Task: estimate the r2SCAN on HSE06 geometries result for the Ba–S complex (Ba$_\text{Hf}$–S$_\text{O}$) in monoclinic hafnium oxide (space group P2$_1$/c) (charge +1, spin 1/2, on the O site with 3 Hf at a mean 2.08 Å, about C1 symmetry, nucleus: Hf with 6 O at 2.02 to 2.22 Å and 1 S at 2.48 Å, 2.48 Å from the atom with the most spin) (remark: this charge is never the stable one).
Answer: Voronoi atomic spin population ρ 0.003 electrons